Formula  Case  Functional  Remark  Free-radical CH3 binding energy (positive for binding), total charge 0 unchanged [eV]  ΔE_b (positive if bound) relative to a free CH3 radical for E_F = E_VBM(Si) [eV]  Binding energy of CH3 relative to the free radical (positive = bound), Fermi energy at the Si gap centre [eV]  Binding energy (positive if bound) relative to a free CH3 radical, Fermi level at the CBM of Si [eV]
a Si dangling bond (backed by two Si and one O) with added CH3 near the interface of HfO2/SiO2 on Si(001)  0.5 Å into the Si from interface 4, the lower (001) face of Si against SiO2  HISS  one site in one model; the site was built around H, so may be tight; a lower structure may be missing; its depth differs with its charge; not checked against measurements  3.48  3.13  3.48  3.48